DFT results

LDA predicts that Mo2SeTe3 in No. 187 (ordered, space group P3m1, 15% unlike pairs) has an electron effective mass m* of 0.66 m_e.

PET-MAD-S 1.6 (machine-learned potential) gives TiSiC2 in No. 156 a GH of 91.04 GPa, a Hill-averaged Young's modulus of 234.0 GPa, a C11 of 334.8 GPa, a C12 of 101.2 GPa, a C13 of 101.1 GPa and a C33 of 358.1 GPa.

optB86b-vdW gives B1 TiC (remark: without LO-TO splitting) a highest phonon wavenumber at q = 0 (without LO–TO splitting) of 526 cm⁻¹.

PBE gives willemite-II Si3N4 in No. 220 (+3% strain along [001], no Poisson relaxation) (remark: doubtful) a hole conductivity effective mass (directional harmonic mean) of 1.387 m_e.

PBEsol gives MgHgSeTe in P3m1 a volume per atom of 30.9 Å³/atom.

PBEsol gives TeMoO6 in No. 123 (external pressure of 4.5 GPa) a volume per atom of 13.3 Å³/atom.

HSE06 gives Cd2AsCl in No. 156 (external pressure of 1.5 GPa) a computed energy band gap of 0.00 eV.

rSCAN predicts that Mo3Ti3Ge5 in No. 8 (remark: doubtful: it includes the strain energy of another functional's geometry) has a formation energy of 0.00 eV/atom.